{"formula": "H2* → 2 H* over amidinate-covered Ru(0001) at a Me-amd density of 3.1 nm⁻²", "case": "1.59 nm² cell, Me-amd: N,N'-dimethylacetamidinate", "xc": "r2SCAN+rVV10//rev-vdW-DF2", "remark": "the same calculation in rev-vdW-DF2 missed its lab check on clean surfaces' barriers; an adsorbed state may be short-lived; no saddle was found on the path", "energy of the proposed path's top above the adsorbed reactant [eV]": 0.04}
{"formula": "cubic In2O3 (space group Ia-3) in which Mo replaces 3.12% of the In atoms (9.5×10²⁰ cm⁻³)", "case": "periodically repeated neutral dopants, site with 6 O neighbors and point symmetry -3, r2SCAN lattice constants of the pristine host, no SOC", "xc": "r2SCAN", "remark": "not checked against measurements; another form is close in energy, and other methods may prefer it; dopant states pin the Fermi level, so the carrier count is an estimate", "shift of the valence band edge on doping (aligned at the host's cores) [eV]": -0.031, "spectral weight kept by the valence band edge [%]": 92, "share of the valence band edge on Mo [%]": 0.2, "spin splitting of the valence band edge (minority minus majority) [eV]": 0.012, "shift of the conduction band edge on doping (aligned at the host's cores) [eV]": 0.063, "spectral weight kept by the conduction band edge [%]": 93}
{"formula": "five-coordinate site of FeF3(01-12)", "case": "reaction Fe* + 3 F* + 2 CH4(g) → Fe vacancy + FeF(CH3)2(g) + 2 HF(g) at a top Fe atom (originally bonded to 5 F), 1.33 nm² surface cell", "xc": "r2SCAN+rVV10", "remark": "this method missed its lab check on which materials etch", "overall reaction energy per atom removed [eV]": 7.45}
{"formula": "bixbyite indium sesquioxide", "sg": "Ia-3", "case": "pair made of molybdenum at the indium position and nitrogen at the oxygen position, charge +1, spin 1/2, on the In site with 6 O at a mean 2.19 Å, about C1 symmetry, nucleus: In with 6 O at 2.12 to 2.24 Å, 3.95 Å from the atom with the most spin", "xc": "r2SCAN on HSE06 geometries", "remark": "the isotropic part lacks core polarization", "isotropic ¹¹⁵In hyperfine coupling a [MHz]": 75.2, "axial ¹¹⁵In hyperfine coupling b (A∥ = a + 2b) [MHz]": 1.79}